[DFT-r2SCAN] intermetallic Li5Ga6 [Cmmm, #65]: photon-energy span of the hyperbolic band = 0.00 eV, CIE 1976 a,b chroma = 6, L* value = 83, red–green coordinate a* = 2, b* value = -6, minimum plasma energy over polarizations = 3.31 eV
[DFT-r2SCAN] TmMn6Sn6 [P6/mmm]: modulus of rigidity = 50 GPa, elastic modulus = 119 GPa
[DFT-r2SCAN] TaNb2C2 [R-3m], (0001) surface: E_vac − EF = 4.60 eV
[DFT-r2SCAN] intermetallic TmMg3Au2 [Pmc21, #26]: photon-energy span of the hyperbolic band = 0.00 eV, CIE 1976 a,b chroma = 0.3, L* value = 86, red–green coordinate a* = 0.00, b* value = 0.0, minimum plasma energy over polarizations = 3.62 eV
[r²SCAN+rVV10] K2CuP [Cmcm]: magnetization M = 0.00 μB per atom
[DFT-HSE06] Cd4Al6O12Te [I-43m]: formation energy from the elements = -2.43 eV atom⁻¹
[DFT-r2SCAN] cerium rhodium silicide (CeRh2Si) [Cmcm, #63], (131)-oriented surface: E_surf = 1.48 J/m2
[DFT-r2SCAN] CrB-type HfAl [Cmcm], (011) surface: E_vac − EF = 3.90 eV
[r²SCAN+rVV10] LiLa2Te3 [Immm]: mass density = 5.70 g/cm3, energy relative to competing phases = 24 meV atom⁻¹, atomisation energy per atom = 4.58 eV atom⁻¹, total density of states (TDOS) at EF = 0.40 per eV per atom
[HSE06+D3] Li6WN4 [P42/nmc]: formation energy from the elements = -0.93 eV atom⁻¹
[DFT-HSE06] SnGeO4 [Cmmm]: calculated VBM–CBM gap = 3.06 eV
[G₀W₀@r²SCAN (with r²SCAN's spin-orbit coupling added)] TiGeO4 [Cmmm, #65]: calculated minimum direct band gap (G0W0+SOC) = 3.19 eV, calculated direct QP gap minus fundamental QP gap (G_0W_0, SOC included) = 0.00 eV
[r²SCAN, quasi-harmonic to first order] intermetallic Fe3Ni2 [I4/mmm, #139]: r²SCAN orientation-averaged coefficient of linear thermal expansion at 300 K = 12.5 ppm/K, r2SCAN average linear TEC in the range 300–1000 K = 13.4 ppm/K, r2SCAN Grüneisen parameter γ at 300 K = 2.00, constant-volume thermal pressure coefficient at 300 K from the r2SCAN functional = 6.82 MPa/K
[Boltzmann equation in r²SCAN+U] hafnium tungsten oxide (HfWO4) [I41/amd, #141]: relative contribution of phonon coherences to the lattice thermal conductivity at 300 K (BTE, r2SCAN+U) = 7.12 %, r2SCAN+U average phonon linewidth-to-frequency ratio at 300 K = 2.2 %
[r²SCAN+rVV10] samarium bismuth oxide (Sm6BiO12) [R-3, #148]: photon-energy span of the hyperbolic band = 0.00 eV, CIE 1976 a,b chroma = 5, L* value = 39, red–green coordinate a* = -2, b* value = -4, minimum plasma energy over polarizations = 0.48 eV
[BSE on r²SCAN] strontium yttrium aluminum oxide (Sr6Y2Al4O15) [C2, #5]: oxygen K-edge XANES linear dichroic signal = 1.54 Mb, Bethe-Salpeter exciton binding energy Eb of the first O 1s absorption peak = 0.5 eV